Calculated properties

Formula	Symmetry	System	Theory	Remark	Result
trigonal Pt4S4Se3Te	P3m1, #156	Ga dopant on a Pt site (next to 6 Se), substituted fraction x = 1/12	rVV10	-	N(E) within ~0.4 eV of EF 0.221 states/eV per atom
monoclinic AlBa4GaIr2	Pm, #6	-	PET-OMAD-S (machine-learned potential)	-	mixing enthalpy with respect to R3m Ba2IrAl and R3m Ba2IrGa -0.655 meV per atom
rhombohedral Cu3NbSe3Te	R3m, #160	neutral Se monovacancy, 32-atom supercell, elemental reference states	PBEsol	-	E_form 3.86 eV
Cd3HgS4	P-4m2	I substituting for S (next to 4 Cd), 1 in 16	LDA	doubtful: it includes the strain energy of another functional's geometry	substitutional energy 0.75 eV
LaRhGa	P4/nmm	(100) surface, 8.6 Å film	PBEsol+DMFT	-	theoretical E_gap 0.00 eV
orthorhombic CaPbSr	Pnma, #62	In dopant on a Pb site, substituted fraction x = 1/8	LDA	doubtful: it includes the strain energy of another functional's geometry	substitutional energy 1.07 eV
rhombohedral AlBaZn2	R3m, #160	-	vdW-DF-cx	-	N(E) within ~0.2 eV of EF 0.736 states/eV per atom; mean Fermi speed 3.875 10⁵ m/s
CsTlZn2Sb2	P-3m1	neutral Zn-on-Sb antisite, 24-atom cell, from the pure elements	WC	doubtful: it includes the strain energy of another functional's geometry	E_form 1.80 eV
KPZn	-	thin (11-20)-oriented layer, around 10 Å in thickness, indices relative to the ordered structure's axes, outermost K exchanged for Rb	r²SCAN	-	ionization potential (IP) 3.38 eV
Mg3La3Au2In	P-62m	(10-10) surface, 6.5 Å film	MS-B86bl	-	theoretical E_gap 0.00 eV
VP	I41md	(100) surface, 14.1 Å film	r²SCAN	-	mean nearest-neighbour (NN) spacing 2.344 Å; film thickness measured between the outermost atomic centers 12.71 Å; minimum distance between any two atoms 2.228 Å
HfZr12Zn3	P4/mmm	-	MGGAC	-	N(E) within ~0.4 eV of EF 0.951 states/eV per atom
LaYGa2	P4/mmm	Cd substituting for Ga, 1 in 16	HSE06	-	N(E) within ~0.4 eV of EF 0.423 states/eV per atom
hexagonal perovskite Ba3CaO9Ru2	-	neutral Ru self-interstitial, cell size N_atoms = 30	PBEsol	not the ground state	theoretical ε(lowest unoccupied) − ε(highest occupied) 0.000 eV
tetragonal P3SeY4	I4/mmm, #139	neutral P monovacancy (site 1 of 2), 32-atom supercell, elemental reference states	OFR2	doubtful: it includes the strain energy of another functional's geometry	E_form 4.08 eV
Sr3ZnNb2O9	P-3m1	-	HSEsol	-	theoretical E_gap 4.35 eV
hexagonal BiN2SnTi4	P-6m2, #187	Sb dopant on a Bi site, substituted fraction x = 1/4	r²SCAN	-	substitutional energy -0.71 eV
hexagonal AuC2SV4	P-6m2, #187	neutral S monovacancy, 32-atom supercell, elemental reference states	PET-MAD-S 1.6 (machine-learned potential)	-	E_form 1.80 eV
hexagonal Al2CuPtTi2	P-6m2, #187	-	r²SCAN+SOC	-	theoretical E_gap 0.00 eV
tetragonal Au2Sn	I4/mmm, #139	-	PBEsol	-	N(E) within ~0.2 eV of EF 0.258 states/eV per atom; mean Fermi speed 11.40 10⁵ m/s
trigonal Ag3Pd2Pt	P-3m1, #164	neutral antisite Ag on the Pt sublattice, 36-atom supercell, elemental reference states	HSE06	doubtful: it includes the strain energy of another functional's geometry	E_form -0.29 eV
monoclinic Cd4SSe3	Pm, #6	neutral Se monovacancy (site 6 of 6), 32-atom supercell, elemental reference states	r²SCAN	-	E_form 3.10 eV
orthorhombic CuNaS3Zr	Cmcm, #63	Co dopant on a Cu site, substituted fraction x = 1/6	PBEsol	-	cell spin magnetic moment 2 Bohr magnetons; largest single-site spin moment (m_max) 1.503 Bohr magnetons
cubic In3RuY	Pm-3m, #221	Co dopant on a Ru site, substituted fraction x = 1/6	r²SCAN	-	unit-cell edge length a 6.823 Å; average distance from the dopant site to its 8 nearest neighbors 2.815 Å; relative variation of the volume per atom -0.439 %